| Formula | Symmetry | System | Method | Remark | Result |
|---|---|---|---|---|---|
| NiSb2 | Pa-3 | (001) surface, 6.2 Å film | r2SCAN | - | electronic density of states near the Fermi level (within about 0.2 eV) 0.293 states/eV per atom |
| Ni₈Sb (001) surface | I4/mmm | 7.2 Å film | PBEsol | - | electronic density of states near the Fermi level (within about 0.2 eV) 1.516 states/eV per atom; spin polarization around the Fermi energy -57.54 %; largest single-site spin moment (m_max) 0.440 Bohr magnetons |
| VFe₂Pd₆ (001) surface | Fmmm | 11.5 Å film | r2SCAN | doubtful | electronic density of states near the Fermi level (within about 0.2 eV) 0.768 states/eV per atom; spin polarization around the Fermi energy -54.27 %; largest single-site spin moment (m_max) 3.416 Bohr magnetons |
| ZrPd2In | Fm-3m | (110) surface, 9.2 Å film | PBEsol | - | electronic density of states near the Fermi level (within about 0.2 eV) 0.702 states/eV per atom |
| Pd₂In (010) surface | Pnma | 10.4 Å film | MS-B86bl | - | electronic density of states near the Fermi level (within about 0.2 eV) 0.411 states/eV per atom |
| AgGeSeS₂ | C2/m | two-dimensional (2D) nanosheet, 2 layers | rVV10 | - | electronic density of states near the Fermi level (within about 0.2 eV) 0.585 states/eV per atom |
| CrCoP (001) surface | Pnma | 9.9 Å film | vdW-DF-C09 | - | electronic density of states near the Fermi level (within about 0.2 eV) 0.932 states/eV per atom; spin polarization around the Fermi energy 8.97 %; largest single-site spin moment (m_max) 2.776 Bohr magnetons |
| ScTaRuFe | F-43m | (110) surface, 4.4 Å film | LDA | - | electronic density of states near the Fermi level (within about 0.2 eV) 1.120 states/eV per atom |
| PdIn (100) surface | C2/m | 6.6 Å film | HISS | doubtful | electronic density of states near the Fermi level (within about 0.2 eV) 0.268 states/eV per atom |
| La₈AgGa₂ (010) surface | C2/m | 7.7 Å film | PBEsol | - | electronic density of states near the Fermi level (within about 0.2 eV) 1.196 states/eV per atom |
| EuHg₃ (0001) surface | P6₃/mmc | 5.0 Å film | HSE06 | not the ground state | electronic density of states near the Fermi level (within about 0.2 eV) 0.608 states/eV per atom; largest single-site spin moment (m_max) 7.031 Bohr magnetons |
| MgRhPdZn | F4̄3m | - | WC | - | electronic density of states near the Fermi level (within about 0.2 eV) 0.306 states/eV per atom; average Fermi velocity 6.609 10⁵ m/s |
| VGeSb | - | (100)-oriented slab, about 7 Å thick (on the ordered crystal's own axes), with Ti for the outermost V | PBEsol | - | electronic density of states near the Fermi level (within about 0.2 eV) 0.751 states/eV per atom |
| CaCu₉Cd₂ | - | (100)-oriented slab, about 8 Å thick | LDA | doubtful | electronic density of states near the Fermi level (within about 0.2 eV) 0.338 states/eV per atom |
| Co2Ge3 | - | (010) film, about 10 Å thick | PBEsol | - | electronic density of states near the Fermi level (within about 0.2 eV) 0.450 states/eV per atom |
| SrRhGa (100) surface | P4/nmm | 13.1 Å film | optB88-vdW | doubtful | electronic density of states near the Fermi level (within about 0.2 eV) 0.586 states/eV per atom |